Calculated properties

Crystal  Case  Method  Remark  ⁶⁷Zn Fermi contact coupling constant [MHz]  Smallest-magnitude ⁶⁷Zn A-tensor principal component [MHz]  Principal ⁶⁷Zn HFCC (middle in magnitude) [MHz]  Principal value of A(⁶⁷Zn) with the largest magnitude [MHz]
underdense amorphous InGaZnO₄ of density 5.53 g/cm³  Zn atom (neighbours O at 1.87 and 1.98 Å; nearest metal Ga at 2.96 Å; 1.67 Å from the defect) with the most spin in its sphere at an O vacancy (charge +1; the missing O was bonded to 2 In, 1 Ga and 1 Zn; nearest metals Zn at 1.7 Å, Ga at 1.9 Å, In at 2.3 Å, In at 2.7 Å and Zn at 3.8 Å)  LAK on r²SCAN geometries  not checked against measurements; a learned potential made the glass; the isotropic part lacks core polarization; this form is never the stable one in HSE06  440  429  429  462